α-quartz silica, mercury atom occupying a silicon lattice site (HgSi), charge +1, spin 3/2, about C1 symmetry, nucleus: Si with 4 O at 1.59 to 1.69 Å, 3.96 Å from the atom with the most spin by PBEsol on HSE06 geometries (remark: a lower, rearranged state exists; the ground state is unsure; the isotropic part lacks core polarization) → isotropic ²⁹Si hyperfine coupling a 6.64 MHz, axial ²⁹Si hyperfine coupling b (A∥ = a + 2b) -0.22 MHz
3C-SiC (F-43m), P on Si's site next to a vacancy of C, 3C polytype, charge 0, spin 1/2, about Cs symmetry, nucleus: Si with 4 C at 1.87 to 1.89 Å, 3.03 Å from the atom with the most spin by HSE (remark: the isotropic part lacks core polarization) → isotropic ²⁹Si hyperfine coupling a -22.1 MHz, axial ²⁹Si hyperfine coupling b (A∥ = a + 2b) -2.83 MHz
diamond cubic silicon (Fd-3m), complex of platinum on a lattice site and sulfur on a lattice site (PtSi–SSi), charge -1, spin 1/2, about Cs symmetry, nucleus: Si with 1 S at 2.20 Å and 3 Si at 2.32 to 2.39 Å, 3.73 Å from the atom with the most spin, mean of 2 alike by PBEsol on HSE06 geometries (remark: this charge is never the stable one; the isotropic part lacks core polarization) → isotropic ²⁹Si hyperfine coupling a -20.4 MHz, axial ²⁹Si hyperfine coupling b (A∥ = a + 2b) -0.81 MHz
zinc-blende SiGe (F-43m), Ga on Si's site next to Ga on Si's site, an ordered alloy, charge -1, spin 1/2, about C2v symmetry, nucleus: Si with 4 Ge at 2.39 to 2.41 Å, 6.1 Å from the atom with the most spin, mean of 4 alike by r²SCAN on HSE06 geometries (remark: the cell is far too small for this state; the isotropic part lacks core polarization) → isotropic ²⁹Si hyperfine coupling a -2.56 MHz, axial ²⁹Si hyperfine coupling b (A∥ = a + 2b) -1.50 MHz
beta-silicon nitride, osmium atom occupying a silicon lattice site (OsSi), charge -1, spin 1/2, about Cs symmetry, nucleus: Si with 4 N at 1.67 to 1.78 Å, 2.71 Å from the atom with the most spin by HSE (remark: the isotropic part lacks core polarization) → isotropic ²⁹Si hyperfine coupling a -3.07 MHz, axial ²⁹Si hyperfine coupling b (A∥ = a + 2b) -1.45 MHz